AlZnNi$_{3}$La (P2/m, no. 10) / BLYP / volume 16 Å3/atom
CaBa$_{3}$Se$_{4}$ (Cmmm, no. 65) / PBEsol / compression modulus 42 GPa
BaY2O4 (Fd-3m) / HSE06 / compression modulus 113 GPa
half-Heusler HfPtGe (F-43m) / rSCAN / volume 19 Å3/atom
gamma-Ge$_{3}$N$_{4}$, +2% uniaxial strain along [001], other dimensions held / evGW0@PBEsol / theoretical E$_{gap}$ 3.1 eV
Mn$_{3}$Nb$_{2}$Ti (P4/mmm, no. 123) / r²SCAN / lattice constant a 3.029 Å / unit-cell parameter c 9.058 Å / density ρ 7.962 g cm⁻³ / average nearest-neighbour interatomic distance 2.614 Å / minimum first-shell coordination distance d$_{min}$ of Mn 2.607 Å / d$_{max}$ from Mn to its first coordination shell 2.640 Å
ZrHfNbN3 (P3m1), -1.5% biaxial strain in the (0001) plane / HSE06 / volume 11 Å3/atom
Si$_{4}$GeSn$_{3}$ (R3m, no. 160) / PET-OMAD-S (machine-learned potential) (remark: without LO-TO splitting) / ω$_{max}$(Γ) 445 cm-1
K$_{3}$Rb$_{3}$OTe$_{2}$ (Fmm2, no. 42) / SevenNet-0 (machine-learned potential) / volume 36 Å3/atom
Ti2Zr2BiSb (Cmcm) / PET-OMat-S (machine-learned potential) / volume 22 Å3/atom
Ca$_{5}$B$_{3}$O$_{9}$F (Cm, no. 8), -1.5% uniaxial strain along [010] / r2SCAN+D3(BJ) / theoretical smallest direct gap 4.907 eV
Cu$_{2}$LaMg (Fm-3m, no. 225), +2.4% biaxial strain in the (111) plane / LDA / DOS near E$_{F}$ (about ±0.2 eV) 0.716 states/eV per atom / Fermi velocity averaged over the Fermi surface 4.174 10⁵ m/s / half-trace of the in-plane stress tensor (compression negative) 1.875 GPa
Al$_{2}$Mn$_{5}$ (R-3m, no. 166) / HSE06 / DOS near E$_{F}$ (about ±0.2 eV) 0.379 states/eV per atom / spin polarization P close to the Fermi level -39.54 % / maximum atom-resolved spin moment 4.335 μB
CuNiLa$_{2}$ (Amm2, no. 38) / HSE06 / DOS near E$_{F}$ (about ±0.2 eV) 0.765 states/eV per atom / Fermi velocity averaged over the Fermi surface 3.495 10⁵ m/s
Cd$_{2}$SrO$_{3}$ (Immm, no. 71) / TASK / hole conductivity effective mass (directional harmonic mean) 1.118 mₑ
TiCrSiC$_{3}$ (P3m1, no. 156), on the lattice of WTiSiC3 / HISS / maximum atom-resolved spin moment 2.353 μB